DFT results

Calculations on 3C-silicon carbide with GFN1-xTB (tight binding) yield a structural energy difference relative to the P63mc form of -14.24 meV/atom.
With r²SCAN, we obtain for 15R-zinc sulfide a structural energy difference relative to the P63mc form of 0.34 meV/atom.